First-principles data

## trigonal Pb5CdSe3Te3 in #156, -4.5% isotropic strain within the (11-20) plane
r²SCAN results
electron band mass: 0.19 m₀